DFT results

1. pseudomorphic Cu film on the bare cubic TaN(100) surface: r2SCAN+rVV10 (remark: this method missed its lab check on wetting; depends on the slab's thickness, as the crystal is unstable; includes a change of the substrate itself; a soft, vacancy-free slab, unlike the real crystal) energy per atom to add monolayer 2 from the unstrained bulk metal -0.49 eV